Calculated properties

Formula	Space group	Method	Remark	Ratio of bulk to shear moduli (K/G)	Speed of sound (longitudinal) [km/s]	Transverse wave speed cT [km/s]	Average elastic wave velocity vm [km/s]	θ_Debye [K]	κph,min [W/mK]
TbFe2Ge2	I4/mmm	r2SCAN meta-GGA	metallic, and in good metals electrons carry most of the heat	1.97	4.82	2.65	2.96	344	0.86
Al2CoSi2	C2/m	r2SCAN meta-GGA	metallic, and in good metals electrons carry most of the heat	2.07	7.42	4.03	4.49	556	1.5